Within ωB97X-D3(BJ), an intermediate of the gas-phase ligand exchange Pt(CH3)2(cod) + AlH3 → PtH(CH3)(cod) + AlH2(CH3) (singlet, with both the old and the new bonds; cod: 1,5-cyclooctadiene) is found to have a molar entropy at 298 K and 1 bar referenced to the isolated reactants of -153.9 J/(mol K), a r_Pt–Al (extra reactant–reactant bond) of 2.53 Å, a MBO(Pt–Al) for the additional bond between reactants 1 and 2 of 0.37 and a q_Hirshfeld (first reactant fragment) of 0.21 e. Within ωB97X-D3(BJ), the reactant complex of the gas-phase reaction HfCpCl3 + Si(NH2)(OSiH3)3 → Hf(NH2)Cl3 + Si(OSiH3)3(cyclo[CHCHCHCHCH]) (singlet; second reactant: a molecular model of an amino group on oxide; surface modeled: silicon oxynitride) is found to have a molar entropy at 298 K and 1 bar referenced to the isolated reactants of -241.6 J/(mol K) and a q_Hirshfeld (first reactant fragment) of -0.11 e. the complex of RuOF4 with atomic hydrogen that precedes the gas-phase abstraction yielding RuOF3 and HF (doublet) was studied in ωB97X-D3(BJ), where its molar entropy at 298 K and 1 bar referenced to the isolated reactants equals -43.1 J/(mol K), its q_Hirshfeld (first reactant fragment) equals -0.01 e and its fragment spin population of reactant 1 equals 0.01. Within ωB97X-D3(BJ), the product complex of the gas-phase reaction MoOCl4 + Si(OCH3)(OSiH3)3 → MoO(OSi(OSiH3)3)Cl3 + CH3Cl (singlet; second reactant: a molecular model of a methoxy group; surface modeled: silica) is found to have a molar entropy at 298 K and 1 bar referenced to the isolated reactants of -205.7 J/(mol K) and a q_Hirshfeld (first reactant fragment) of 0.12 e.